Calculated properties

formula & space group & system & functional & remark & result \\
\hline
CaScAu$_{4}$ & - & slab model of the (110) surface, approx. thickness 10 Å, Cu instead of the outermost Au & vdW-DF & - & computed band gap 0.00 eV \\
ordered BeZn$_{0.5}$Hg$_{0.5}$S$_{2}$ & Pm, No. 6 & - & r2SCAN & - & bulk modulus 80 GPa \\
LaY4Al5 & P4/mmm & - & HSE06 & - & computed band gap 0.00 eV \\
1T-TaTe$_{2}$ & P$\bar{3}$m1, No. 164 & atomically thin sheet, 1 monolayer & r2SCAN+D3(BJ) & - & work function 4.47 eV \\
MgZnSc4Se8 & F-43m & - & r2SCAN & - & formation energy -1.74 eV per atom \\
SrBi$_{2}$ZrO$_{6}$ & R3, No. 146 & Sb$_{\mathrm{Bi}}$ (site 2 of 2), substituted fraction x = 1/8 & r2SCAN+D3(BJ)-ATM & - & substitution energy -0.18 eV \\
Nb$_{5}$C$_{2}$ & C2/c, No. 15 & - & PBEsol & - & density of states within about 0.4 eV of the Fermi level 0.641 states/eV per atom; shear modulus (Hill average) 76.62 GPa; Young's modulus (Hill average) 206.5 GPa; Poisson's ratio (Hill average) 0.347; longitudinal speed of sound in a polycrystal 6.392 km/s; transverse speed of sound in a polycrystal 3.091 km/s \\
Nb7Pt & R-3m & Au substituting for Pt, 1 in 4 & r2SCAN-L & doubtful: it includes the strain energy of another functional's geometry & substitution energy 1.33 eV \\
Ag$_{3}$CuO$_{2}$ & R$\bar{3}$m, No. 166 & F$_{\mathrm{O}}$, substituted fraction x = 1/8 & r2SCAN & - & lattice constant a 7.085 Å; lattice constant c 7.016 Å; mean distance from the doped site to its nearest neighbour 1.878 Å; change in volume per atom 2.214 % \\
RuNi$_{2}$Al$_{3}$ & P$\bar{3}$m1, No. 164 & Va$_{\mathrm{Al}}$ (q = 0) (next to 5 Ni and 3 Ru), 36-atom supercell, referenced to the pure elements & HSE06 & doubtful: it includes the strain energy of another functional's geometry & formation energy 2.81 eV \\
ZnInSn(110) slab & F$\bar{4}$3m, No. 216 & film 13.9 angstroms in thickness & HISS & - & computed band gap 0.00 eV \\
IrCo$_{4}$Al$_{5}$(100) slab & Cmmm, No. 65 & film 8.1 angstroms in thickness & HISS & doubtful: it includes the strain energy of another functional's geometry & surface energy 2.53 J/m² \\
MnNi$_{3}$S$_{4}$ & P$\bar{4}$3m, No. 215 & Cr$_{\mathrm{Mn}}$, substituted fraction x = 1/4 & PBEsol & - & density of states within about 0.4 eV of the Fermi level 0.672 states/eV per atom \\
NaLi2Ca6N3Se3 & C2/m & - & r2SCAN & - & volume 19.1 Å³ per atom \\
Cs$_{2}$TlVSe$_{4}$(100) slab & I$\bar{4}$2m, No. 121 & film 4.2 angstroms in thickness & HISS & - & computed band gap 2.87 eV \\
ordered Mg$_{0.5}$Hg$_{0.25}$Zn$_{0.25}$S & I$\bar{4}$2m, No. 121 & - & PET-OMat-S (machine-learned potential) & - & shear modulus (Hill average) 21.34 GPa; Young's modulus (Hill average) 56.88 GPa; elastic constant C11 74.97 GPa; elastic constant C12 49.15 GPa; elastic constant C13 47.79 GPa; elastic constant C33 70.98 GPa \\
Sr$_{3}$Zn$_{2}$Ga & P$\bar{3}$m1, No. 164 & - & r2SCAN & - & computed band gap 0.00 eV \\
ordered In$_{0.75}$Ga$_{0.25}$Se$_{0.75}$S$_{0.25}$ & - & Zn$_{\mathrm{Ga}}$ (next to 1 In, 1 S and 2 Se) in a sheet, substituted fraction x = 1/4 & HSE06 & - & lattice constant a 3.952 Å; lattice constant b 13.67 Å; height between the outermost atoms 5.435 Å; mean distance from the doped site to its 4 nearest neighbours 2.541 Å; change in area per atom 1.036 % \\
BaRhO6I & P312 & - & r2SCAN & - & hole mass (harmonic mean over directions) 4.225 m_e \\
Eu$_{2}$O$_{2}$S(11$\bar{2}$0) slab & P$\bar{3}$m1, No. 164 & film 7.7 angstroms in thickness & HSE06 & - & magnetic moment 2.40 μB per atom \\
Ba2SrCl6 & Immm & (100) surface, 10.1 Å film & r2SCAN & - & electron affinity 1.03 eV \\
ordered NaGaS$_{0.5}$Se$_{1.5}$ & C2, No. 5 & - & DD-RSH-CAM & - & computed widest gap near the Fermi level 3.763 eV; computed gap between filled and empty levels 3.763 eV \\
ordered Hf$_{0.5}$Ti$_{0.5}$VSe$_{4}$ & - & Va$_{\mathrm{Se}}$ (q = 0) (next to 2 Hf and 1 V) in a sheet, supercell of 36 atoms & PBEsol & doubtful: the cells may be in different spin or electronic states, so their differences needn't come from the stated change & spin polarisation near the Fermi level 11.46 %; net spin moment of the cell 3.378 μB \\
Cd3ZnSe4 & P-43m & neutral Zn interstitial, 32-atom cell, from the pure elements & LAK & doubtful: it includes the strain energy of another functional's geometry & formation energy 2.56 eV \\